Formula & Space group & Theory & Formation energy from the elements [eV/atom] & lab value \\
\hline
Ca₃SbN & P6₃/mmc, No. 194 & DFT (r2SCAN) & -1.3 & - \\
PtLiH & P4/mmm, No. 123 & DFT (r2SCAN) & -0.5 & - \\
PdMgSr & P4/nmm, No. 129 & DFT (r2SCAN) & -0.5 & - \\
Tl₂BrF & I4̄m2, No. 119 & rev-vdW-DF2 & -1.3 & - \\
LiAuBi & F-43m & DFT (r2SCAN) & -0.4 & - \\
La₂O₂Te & I4/mmm, No. 139 & DFT (r2SCAN) & -3.3 & - \\
CuBaSb & P6₃/mmc, No. 194 & DFT (r2SCAN) & -0.8 & - \\
CdC₂O₄ & P2₁/c, No. 14 & DFT (r2SCAN) & -1.3 & - \\
cinnabar (HgS) & P3₁21, No. 152 & r2SCAN+rVV10 & -0.2 & formation enthalpy = -58.2 kJ/mol (298 K, red form) \\
NO₂ClF₂ & P1̄, No. 2 & r2SCAN+D4 & -0.5 & - \\
Tl₃BH₄Br₂ & Cmcm, No. 63 & r2SCAN+rVV10 & -0.4 & - \\
matlockite PbClF & - & rev-vdW-DF2 & -1.9 & formation enthalpy = -534.7 kJ/mol (298 K) \\
Nb₃AsCl₆ & P6̄, No. 174 & r2SCAN+rVV10 & -1.3 & - \\
SnCsF₃ & R3m, No. 160 & DFT (LDA) & -2.6 & - \\
ThLi₂Cl₆ & P3̄1m, No. 162 & DFT (r2SCAN) & -2.3 & - \\
CrVB₄ & R3̄m, No. 166 & DFT (r2SCAN) & -0.6 & - \\